Computed values

1. monoclinic Sc₃Te₂Se₂ (space group C2/m): HSE calculated electronic band gap 0.00 eV
2. (110) tetragonal V₄CrMn₃ surface (space group P4/mmm), 4.0 Å slab: HSE calculated electronic band gap 0.00 eV
3. monoclinic Rb₂P₂MnS₆ (space group P2₁/c): LDA calculated electronic band gap 1.19 eV
4. (10-10) hexagonal ZrCu₂Sn surface (space group P6₃/mmc), 7.4 Å slab: HSE calculated electronic band gap 0.00 eV
5. (11-20) hexagonal Zn₂WMoN₄ surface (space group P-6m2), 7.2 Å slab: HISS (remark: doubtful: the run may have ended in a false, metastable or unconverged electronic or spin state) calculated electronic band gap 0.00 eV
6. (010) monoclinic Hg₂ZnSeTe₂ surface (space group Cm), 4.4 Å slab: r²SCAN calculated electronic band gap 1.81 eV
7. triclinic RbGaF₃ (space group P-1): HSE calculated electronic band gap 6.29 eV
8. (001) orthorhombic RbSb surface (space group P2₁2₁2₁), 12.7 Å slab: sX-LDA calculated electronic band gap 0.96 eV [measured: bulk RbSb (P212121): band gap 0.88 eV]
9. Nb₃WMo₂, thin film exposing the (001) face, ~14 Å thick ({110} of the parent cubic lattice), outermost Mo replaced by Si: HSE calculated electronic band gap 0.00 eV
10. (100) orthorhombic Ag₂SiS₃ surface (space group Cmc2₁), 11.4 Å slab: HLE17 calculated electronic band gap 2.57 eV
11. monoclinic Rb₂PbCd₂Se₄ (space group C2/m): rSCAN calculated electronic band gap 1.59 eV
12. (0001) rhombohedral CaZrO₃ surface (space group R-3), 10.1 Å slab: HSE12s calculated electronic band gap 4.75 eV
13. (001) monoclinic MoSi₂O₆ surface (space group C2/c), 4.9 Å slab: HSE calculated electronic band gap 1.61 eV
14. triclinic ZnBi₂F₁₂ (space group P-1), two-dimensional crystal, 2-layer-thick film: r2SCAN+D3(BJ) calculated electronic band gap 2.92 eV
15. monoclinic Rb₂PbSn₂Se₄ (space group C2/m): PBE0-1/3 calculated electronic band gap 2.11 eV
16. (11-20) rhombohedral RuCo₂Ni surface (space group R3m), 6.3 Å slab: HSE calculated electronic band gap 0.00 eV
17. (110) tetragonal Pt₂Au surface (space group I4/mmm), 5.9 Å slab: HSEsol calculated electronic band gap 0.00 eV
18. (110) cubic K₂YO₆I surface (space group Fm-3m), 8.7 Å slab: HSE12 calculated electronic band gap 3.63 eV
19. monoclinic Sc₃Sb₂Te (space group C2/m): r2SCAN+SOC calculated electronic band gap 0.00 eV
20. (10-10) trigonal Be₃ZnCd₂Se₃Te₃ surface (space group P31m), 18.3 Å slab: sX-LDA calculated electronic band gap 2.26 eV
21. tetragonal LaCo₂P₂ (space group P4/nmm): HSE calculated electronic band gap 0.00 eV [measured: LaCo2P2 (I4/mmm): band gap 0 eV (a metal, no gap)]
22. monoclinic Y₅Rh₂O₁₂ (space group C2/m): GGA-PBEsol calculated electronic band gap 0.00 eV
23. Zn2TiSnO6 (space group R3): DD-r2SCANH calculated electronic band gap 4.84 eV
24. tetragonal ZrS (space group P4/nmm): HSE03 calculated electronic band gap 0.00 eV [measured: ZrS (NaCl type, Fm-3m): band gap 0 eV (a metal, no gap)]